formula & space group & system & functional & remark & result \\
\hline
Rh & - & (001) film, about 9 Å thick, with Pt for the outermost Rh & PBEsol & - & DOS within ~0.2 eV of E$_{F}$ 1.523 states/eV per atom \\
Co$_{4}$CaAs$_{2}$ & - & slab cut parallel to the (100) plane, around 14 Å in thickness, indices relative to the ordered structure's axes, outermost As exchanged for P & r²SCAN & - & DOS within ~0.2 eV of E$_{F}$ 0.684 states/eV per atom; spin polarisation near the Fermi level -20.60 %; highest spin magnetic moment among all atomic sites 1.781 Bohr magnetons \\
GaZnTi & - & slab cut parallel to the (11$\bar{2}$0) plane, thickness ≈ 8 Å, Pb substituted for the outermost Ga & PBEsol & - & DOS within ~0.2 eV of E$_{F}$ 0.605 states/eV per atom \\
Au5Cu & Amm2 & - & PBEsol & - & DOS within ~0.2 eV of E$_{F}$ 0.308 states/eV per atom \\
NbZr$_{2}$Se$_{6}$ & C2/m, No. 12 & two-dimensional (2D) nanosheet, 2-layer & HSE06+D3(BJ) & - & DOS within ~0.2 eV of E$_{F}$ 0.279 states/eV per atom \\
WTl$_{2}$Br$_{6}$(101) slab & I4/m, No. 87 & thickness t = 11.7 Å & BEEF-vdW & - & DOS within ~0.2 eV of E$_{F}$ 1.276 states/eV per atom \\
MoTa$_{2}$HfC$_{4}$(010) slab & C2/m, No. 12 & thickness t = 4.7 Å & HSE12+SOC & - & DOS within ~0.2 eV of E$_{F}$ 0.319 states/eV per atom \\
GaZnNi$_{2}$Sc$_{4}$ & R$\bar{3}$m, No. 166 & - & PBEsol & - & DOS within ~0.2 eV of E$_{F}$ 0.672 states/eV per atom; Voigt–Reuss–Hill shear modulus 43.60 GPa; modulus of elasticity (Hill average) 114.5 GPa; second-order elastic constant C$_{11}$ 165.2 GPa; second-order elastic constant C$_{12}$ 74.69 GPa; second-order elastic constant C$_{13}$ 66.20 GPa \\
PdSr$_{2}$(101) slab & I4/mcm, No. 140 & thickness t = 12.7 Å & TASK & - & DOS within ~0.2 eV of E$_{F}$ 0.489 states/eV per atom \\
CaMgAuIn & C2/m & (110) surface, 12.4 Å film & HSE12s+SOC & - & DOS within ~0.2 eV of E$_{F}$ 0.466 states/eV per atom \\
Al$_{4}$Mo(101) slab & I4/m, No. 87 & thickness t = 12.4 Å & r2SCAN+SOC & - & DOS within ~0.2 eV of E$_{F}$ 0.488 states/eV per atom \\
Cu$_{2}$Y$_{3}$(110) slab & Cmmm, No. 65 & thickness t = 4.2 Å & HSE06 & - & DOS within ~0.2 eV of E$_{F}$ 0.555 states/eV per atom \\
WNbS$_{4}$ & Cm, No. 8 & - & rev-vdW-DF2 & - & DOS within ~0.2 eV of E$_{F}$ 0.484 states/eV per atom \\
Ta2W3 & P4/mmm & (101) surface, 12.5 Å film & HSE06 & - & DOS within ~0.2 eV of E$_{F}$ 0.592 states/eV per atom \\
In6Al7 & R-3m & (10-11) surface, 9.5 Å film & mBEEF & - & DOS within ~0.2 eV of E$_{F}$ 0.415 states/eV per atom \\
triclinic WCuO$_{4}$(110) slab & - & thickness t = 10.3 Å & LDA & not the ground state & DOS within ~0.2 eV of E$_{F}$ 0.512 states/eV per atom; highest spin magnetic moment among all atomic sites 0.006 Bohr magnetons \\
Sn$_{2}$CuLi$_{2}$(101) slab & I4$_{1}$/amd, No. 141 & thickness t = 8.6 Å & SG4 & - & DOS within ~0.2 eV of E$_{F}$ 0.338 states/eV per atom \\
TaSn2 & P6222 & (0001) surface, 4.9 Å film & r²SCAN & - & DOS within ~0.2 eV of E$_{F}$ 0.763 states/eV per atom \\
InAu$_{4}$Sc$_{5}$(101) slab & P4/mmm, No. 123 & thickness t = 9.9 Å & r2SCAN+SOC & - & DOS within ~0.2 eV of E$_{F}$ 0.761 states/eV per atom \\
W2Pt3Pd & Pmm2 & (110) surface, 6.8 Å film & mBEEF & - & DOS within ~0.2 eV of E$_{F}$ 0.693 states/eV per atom \\
Ni$_{4}$CoFe$_{2}$(11$\bar{2}$0) slab & R3m, No. 160 & thickness t = 4.9 Å & PBEsol & - & DOS within ~0.2 eV of E$_{F}$ 1.428 states/eV per atom; spin polarisation near the Fermi level -71.38 %; highest spin magnetic moment among all atomic sites 2.951 Bohr magnetons \\
Cu$_{4}$Ni$_{4}$Pd(001) slab & I4/mmm, No. 139 & thickness t = 7.1 Å & optPBE-vdW & - & DOS within ~0.2 eV of E$_{F}$ 1.133 states/eV per atom; highest spin magnetic moment among all atomic sites 0.533 Bohr magnetons \\
B2 NpTe(110) slab & - & thickness t = 13.1 Å & PBEsol & - & DOS within ~0.2 eV of E$_{F}$ 3.414 states/eV per atom; spin polarisation near the Fermi level 92.13 %; highest spin magnetic moment among all atomic sites 4.170 Bohr magnetons \\
Co$_{6}$Hf$_{2}$B(111) slab & Fm$\bar{3}$m, No. 225 & thickness t = 8.6 Å & PBEsol & - & DOS within ~0.2 eV of E$_{F}$ 0.972 states/eV per atom; spin polarisation near the Fermi level -53.84 %; highest spin magnetic moment among all atomic sites 0.694 Bohr magnetons \\